When monoclinic Ni7PtAl4 (space group Pm) is calculated with DFT-PBEsol, the density of states within about 0.4 eV of the Fermi level is 0.588 states/eV per atom and the energy of mixing from Ni2Al and Pt2Al in the Pnma structure is -4.869 meV/atom.

When zinc replacing tin (site 1 of 2) in orthorhombic AuAg12Sn3 (space group Amm2) (substitution level 1/6) is calculated with DFT-PBEsol, the density of states within about 0.4 eV of the Fermi level is 0.295 states/eV per atom.